Relaxed structures from a DFT study of La on Al's site next to interstitial O in Al2O3 (R-3c)

They can include metastable forms, forms that only their symmetry keeps from distorting, and reference structures, such as a clean host or a free molecule. Many lattices were held, and may come from another functional. Learned potentials proposed many of the starting structures, and made any amorphous part.

A supercell with the defect (75 Al, 1 La and 115 O atoms, charge +1, net moment 1 μB), relaxed in HSE06:
191
Lattice="4.7596 10.9917 -4.3321 7.1393 -9.6178 -4.3321 -11.8989 -1.374 -4.3321" pbc="T T T"
Al -0.006 0.002 -11.145
Al -0.001 -2.746 -10.592
Al -2.374 1.359 -10.585
Al 2.421 1.378 -10.619
O -3.11 -5.389 -9.752
O -0.927 -4.123 -9.766
O -3.121 -2.891 -9.783
O 1.662 -2.854 -9.768
O 4.085 -1.259 -9.765
O -3.317 -0.021 -9.779
O 1.57 -0.046 -9.826
O 6.25 0.005 -9.774
O -0.682 1.236 -9.751
O 4.056 1.265 -9.756
O -0.716 -1.235 -9.739
O -3.106 2.84 -9.741
O 1.66 2.818 -9.747
O -0.932 4.101 -9.747
O -3.133 5.356 -9.746
Al -2.44 -1.449 -8.952
Al -4.756 -5.505 -8.909
Al -0.018 -5.48 -8.901
Al 2.49 -1.433 -8.918
Al 7.143 -1.383 -8.916
Al 0.002 2.743 -8.913
Al -4.774 2.763 -8.905
Al 4.761 2.751 -8.896
Al -2.441 6.849 -8.919
Al 0.291 -0.028 -8.604
Al -4.755 -8.245 -8.424
Al -2.373 -4.127 -8.428
Al 2.387 -4.127 -8.427
Al -4.788 0.006 -8.436
Al 4.791 0.013 -8.427
Al 9.516 -0.008 -8.423
Al -2.393 4.134 -8.436
Al 2.374 4.064 -8.421
Al -4.76 8.26 -8.426
O -1.58 -2.615 -7.667
O -3.909 -1.422 -7.671
O -2.068 0.185 -7.704
O -3.831 -9.623 -7.598
O -6.401 -8.376 -7.577
O -1.661 -8.349 -7.581
O -4.033 -6.774 -7.579
O 0.712 -6.743 -7.567
O -6.221 -5.521 -7.593
O -1.469 -5.487 -7.568
O 3.303 -5.47 -7.552
O -4.045 -4.265 -7.611
O 0.74 -4.246 -7.593
O 5.513 -4.231 -7.579
O 3.175 -2.658 -7.606
O -6.436 -2.642 -7.599
O 7.877 -2.637 -7.599
O 1.065 -1.422 -7.642
O 5.699 -1.375 -7.597
O 10.44 -1.368 -7.586
O -6.417 -0.104 -7.574
O 3.157 -0.113 -7.589
O 7.872 -0.116 -7.6
O 0.797 1.488 -7.618
O 5.503 1.492 -7.588
O 10.245 1.478 -7.598
O -4.109 1.552 -7.577
O 3.319 2.738 -7.575
O 8.069 2.738 -7.585
O -6.259 2.775 -7.571
O -1.462 2.769 -7.568
O -4.055 4.038 -7.595
O 0.725 3.984 -7.573
O 5.489 4.011 -7.568
O -6.42 5.62 -7.593
O -1.663 5.599 -7.575
O 3.107 5.583 -7.577
O -3.842 6.884 -7.593
O -6.417 8.135 -7.599
O -1.659 8.127 -7.586
O -4.006 9.74 -7.598
O 0.914 6.822 -7.528
O -0.867 -0.112 -7.248
Al -4.819 -2.809 -6.795
Al 0.082 -2.756 -6.792
Al -7.142 -6.888 -6.743
Al -2.393 -6.874 -6.732
Al 2.357 -6.829 -6.705
Al 4.79 -2.755 -6.739
Al 9.519 -2.755 -6.749
Al -7.159 1.384 -6.734
Al 2.429 1.363 -6.728
Al 7.142 1.367 -6.747
Al -4.764 5.523 -6.748
Al -0.015 5.465 -6.721
Al 4.761 5.489 -6.731
Al -2.368 9.616 -6.742
Al -2.547 1.662 -6.621
Al -4.782 -5.514 -6.255
Al -0.012 -5.491 -6.253
Al -7.133 -1.363 -6.265
Al 2.422 -1.398 -6.263
Al 7.128 -1.378 -6.277
Al -9.532 2.755 -6.255
Al -4.854 2.814 -6.251
Al 4.777 2.758 -6.252
Al -2.36 6.868 -6.272
Al 7.133 6.864 -6.258
Al 2.378 -9.575 -6.225
Al 4.768 -5.501 -6.24
Al 0.011 2.747 -6.248
Al 2.354 6.843 -6.243
La -2.417 -1.376 -5.642
O 4.036 -9.737 -5.433
O 6.404 -8.155 -5.438
O 1.641 -8.122 -5.386
O -0.925 -6.872 -5.407
O 3.839 -6.863 -5.394
O -3.128 -5.698 -5.4
O 1.641 -5.618 -5.402
O 6.419 -5.623 -5.41
O -5.623 -4.068 -5.448
O -0.745 -3.986 -5.431
O 4.07 -4.025 -5.404
O -3.523 -3.164 -5.399
O 1.579 -2.837 -5.446
O 6.227 -2.752 -5.425
O -8.066 -2.734 -5.419
O -10.239 -1.48 -5.401
O -5.451 -1.483 -5.435
O -0.281 -1.495 -5.378
O 4.052 -1.496 -5.422
O -7.87 0.118 -5.416
O 1.72 0.136 -5.422
O 6.392 0.113 -5.447
O -10.444 1.367 -5.419
O -5.761 1.436 -5.394
O -0.976 1.415 -5.381
O 3.865 1.39 -5.409
O 1.657 2.63 -5.411
O 6.413 2.642 -5.413
O -7.904 2.657 -5.402
O -3.169 2.844 -5.402
O -0.721 4.234 -5.406
O 4.027 4.237 -5.415
O -5.519 4.273 -5.412
O -3.306 5.538 -5.417
O 1.461 5.475 -5.402
O 6.202 5.499 -5.416
O -0.723 6.75 -5.416
O 4.016 6.772 -5.439
O 1.657 8.353 -5.438
O 6.418 8.353 -5.411
O 3.834 9.614 -5.434
O -3.352 0.539 -5.343
Al 4.759 -8.242 -4.573
Al 2.431 -4.164 -4.575
Al -9.515 0.002 -4.584
Al 4.764 -0.009 -4.585
Al 2.384 4.116 -4.567
Al -2.37 4.212 -4.552
Al 4.765 8.241 -4.58
Al -2.378 -4.265 -4.539
Al -4.888 0.075 -4.527
Al 0.11 0.065 -4.539
Al 2.377 -6.885 -4.074
Al -4.817 -2.849 -4.095
Al 0.109 -2.76 -4.089
Al 4.759 -2.767 -4.098
Al -7.18 1.417 -4.088
Al 2.424 1.387 -4.09
Al 0.022 5.494 -4.087
Al 4.744 5.507 -4.093
Al -2.432 1.46 -4.008
O -1.661 -2.819 -3.358
O -3.982 -1.282 -3.366
O -1.492 -0.034 -3.343
O 3.1 5.388 -3.259
O 3.11 -5.401 -3.246
O 0.933 -4.139 -3.242
O 3.122 -2.875 -3.238
O 0.769 -1.252 -3.194
O -6.23 0.018 -3.244
O 3.312 0.005 -3.249
O -4.067 1.299 -3.159
O 0.743 1.267 -3.248
O -1.652 2.884 -3.222
O 3.107 2.867 -3.245
O 0.924 4.115 -3.244
Al -2.382 -1.385 -2.383
Al 2.413 -1.379 -2.395
Al 0.007 2.751 -2.396
Al 0.031 -0.019 -1.908
